cubic dicopper oxide (Cu2O) in No. 227
functional: vdW-DF3-opt2
structural energy difference relative to the Pn-3m form: 222.1 meV atom⁻¹